Computed values

| formula | space group | case | method | surface energy [J/m2] |
|---|---|---|---|---|
| Mg<sub>3</sub>Tm(111) slab | No. 221 | 5.4 Å slab | GGA-PBEsol | 0.74 |